chlorine substituting for ruthenium at the Σ7 (321)[-111] symmetric tilt grain boundary in CsCl-type RuAl (replacing ruthenium 1.0 Å from the grain-boundary plane, one solute atom for every 1.00 nm²) was studied in r²SCAN (remark: not checked against measurements; the solute relaxes over 1 Å off that site), where its energy change on moving the solute from a substitutional site in bulk RuAl to the segregation site equals -1.30 eV.